First-principles data

Cu (space group Fm-3m), Ru-H pair (Ru on Cu's site and interstitial H), 108-site supercell, 4.01 Å apart, sharing 1 host neighbour, H beside 6 Cu | r2SCAN meta-GGA | shortest H-Cu interatomic distance 1.81 Å